{"formula": "amorphous In-Ga oxide (In:Ga = 1:5)", "case": "Ga atom (bonded to 5 O; 3.66 Å from the defect) at an O vacancy (charge 0; the missing O was bonded to 3 Ga; nearest metals Ga at 1.5 Å, Ga at 1.5 Å, Ga at 3.4 Å, Ga at 3.7 Å and Ga at 3.7 Å)", "xc": "LAK on r²SCAN geometries", "remark": "such values missed their lab check; a learned potential made the glass; includes a lasting rearrangement of the glass; the sign means little, as η is near 1", "quadrupole interaction constant C_Q of the ⁷¹Ga nucleus [MHz]": 19.8}
{"formula": "amorphous Ga-Zn oxide (Ga:Zn = 5:1)", "case": "Ga atom (bonded to 4 O; 3.93 Å from the defect) at two interstitial H from a split H2 (charge 0; as one H on metal and a hydroxyl; the metals nearest to either H are Ga at 1.6 Å, Ga at 2.4 Å, Ga at 2.5 Å, Zn at 2.8 Å and Ga at 3.0 Å)", "xc": "HSE06 on r²SCAN geometries", "remark": "such values missed their lab check; a learned potential made the glass", "quadrupole interaction constant C_Q of the ⁷¹Ga nucleus [MHz]": 22.4}